Calculated properties

Si (001), 10.9 Å thick hydrogen-passivated film by PBE → E_surf with the bulk solid and H2 molecules as reference states 0.470 J/m²
Hf4AgIn (space group C2/m) by PET-OMAD-S (machine-learned potential) → bulk modulus 105 GPa
Al3AsP2 (space group P3m1, #156), neutral Al-on-P antisite defect (site 2 of 2), 24-atom host supercell, chemical potentials taken from the elemental phases by PBEsol (remark: doubtful) → ΔE_f 3.89 eV
PbSnBi2 (space group P3m1), (11-20) surface, 10.1 Å film by PBE → E_surf 0.29 J/m²